Computed values

cubic tungsten (Pm3̄n), Bᵢ center, B₂H₆ and H₂ partial pressures of 1 bar each, compound formation neglected / RPBE on rescaled r2SCAN geometries (remark: the same calculation in r2SCAN missed its lab check on heats of solution) / log10 of the solubility in B atoms per host atom (100 °C) -17.4 / log10 of the solubility in B atoms per host atom (400 °C) -7.1 / log10 of the solubility in B atoms per host atom (800 °C) -2.3